Simulation summary

formula	symmetry	system	functional	ionization potential [eV]
MgCdSTe	R3m	(11-20) surface, 8.6 Å film	AM05	5.4